DFT results

We ran DFT (PBE) on SnSi$_7$C$_8$ (Pm, monoclinic) ((001) in-plane biaxial strain of -1.5%) and found that its a is 5.389 Å, its b is 3.105 Å, its cell parameter along the c axis is 10.39 Å, its mass density is 3.929 g/cm3, its mean NN distance is 1.889 Å and its shortest Sn nearest-neighbour distance is 2.057 Å.
When beta-tin monoselenide is calculated with DFT-LDA, the calculated band gap is 0.2 eV. In experiments on SnSe (Pnma), the band gap is 0.9 eV (approximate).
When Li$_4$Cl$_3$Br (R$\bar{3}$m, rhombohedral) (external pressure of 8 GPa) is calculated with DFT (PBE), the a is 3.498 Å, the cell parameter along the c axis is 34.20 Å, the mass density is 2.942 g/cm3, the mean NN distance is 2.458 Å, the shortest Li nearest-neighbour distance is 2.441 Å and the maximum first-shell Li–neighbour separation r$_{max}$ is 2.545 Å.
When HfTaNbN$_3$ (Imm2, orthorhombic) (uniaxial strain ε = +2.4% along [001]) is calculated with DFT (PBE), the maximum first-shell N–neighbour separation r$_{max}$ is 2.428 Å and the average Poisson strain is -0.664 %.